PBEsol run on AlGaN₂ [P3m1, No. 156], P3m1 configuration, 17% heteroatomic pairs finished: ΔEf = -1.07 eV/atom
LAK run on Sn₂Ag₅Zr [Pmm2, No. 25], biaxial ε∥ = +2%, (100) plane finished: electronic density of states near the Fermi level (within about 0.2 eV) = 0.415 states/eV per atom
r2SCAN run on SnGeCS [R3m], at 8 GPa finished: electronic density of states near the Fermi level (within about 0.2 eV) = 0.176 states/eV per atom
SevenNet-0 (machine-learned potential) run on Ni2AlAs [Pmc21], +1% biaxial strain in the (100) plane finished: energy difference ΔE with respect to the unstrained lattice = 0.679 meV atom⁻¹, mean in-plane normal stress in the tension-positive convention = 0.823 GPa